TiPt2S3Se3 (P3m1) / rVV10 / frequency of the lowest Γ-point optical mode (negative values denote imaginary frequencies) 26.85 cm-1
MoCu2 (No. 15) / DFT-PBEsol / ρ 9.646 g cm⁻³ / nearest-neighbor distance averaged over all atoms 2.458 Å / lattice parameter a 7.660 Å / b-axis lattice constant 4.692 Å / c 4.627 Å / angle between the a and c axes of the conventional cell 112.6 degrees